First-principles data

Task: estimate the PBEsol result for Ta at the (21-31) twin boundary in hcp Ru (one solute atom per 0.93 nm²) (remark: the same calculation in r2SCAN missed its lab check).
Answer: energy change on moving the solute from a substitutional site in bulk Ru to the most stable segregation site -0.64 eV